DFT results

Calculations on Nb on Hf's site next to Sc on Hf's site in monoclinic HfO2 (P21/c) (charge -1, spin 1/2, about C1 symmetry, nucleus: O with 1 Nb at 2.04 Å and 2 Hf at 2.04 to 2.14 Å, 2.04 Å from the atom with the most spin) with PBEsol on HSE06 geometries yield an isotropic ¹⁷O HFCC of 3.45 MHz, an axial component of the ¹⁷O hyperfine tensor, (A∥ − A_iso)/2 of -3.43 MHz, a ¹⁷O quadrupole coupling constant of -1.28 MHz and a Voronoi atomic spin population ρ of 0.032 electrons.
With DD-PBE0 on HSE06 geometries, we obtain for the (H_i + H_i) complex in theta-aluminum(III) oxide (charge -1, spin 1/2, about C1 symmetry, nucleus: O with 3 Al at 1.77 to 1.88 Å, 2.26 Å from the atom with the most spin) (remark: this charge is never the stable one) an isotropic ¹⁷O HFCC of -36.8 MHz, an axial component of the ¹⁷O hyperfine tensor, (A∥ − A_iso)/2 of -6.51 MHz, a ¹⁷O quadrupole coupling constant of 2.97 MHz and a Voronoi atomic spin population ρ of 0.037 electrons.
Calculations on Tc on Zr's site in monoclinic ZrO2 (P21/c) (charge 0, spin 3/2, about C1 symmetry, nucleus: O with 1 Tc at 2.02 Å and 2 Zr at 2.12 to 2.18 Å, 2.02 Å from the atom with the most spin) with DD-PBE0 on HSE06 geometries yield an isotropic ¹⁷O HFCC of 0.26 MHz, an axial component of the ¹⁷O hyperfine tensor, (A∥ − A_iso)/2 of 2.83 MHz, a ¹⁷O quadrupole coupling constant of -3.78 MHz and a Voronoi atomic spin population ρ of 0.091 electrons.